First-principles data

When the tungsten gold selenide W2AuSe4 (space group Fd-3m) is calculated with N12, the V/N is 21.2 Å3/atom.

We ran DFT (r2SCAN) on the Pd-Ni-Sn compound PdNiSn2 (space group P4mm) (+4.5% isotropic strain within the (001) plane) and found that its V/N is 19.2 Å3/atom.